DFT results

Hf2S2TeSe, sheet
functional: PBEsol
remark: doubtful: the cell and its end members may not have kept one structure
energy of mixing from HfSSe and HfSTe as such sheets: 1.760 meV/atom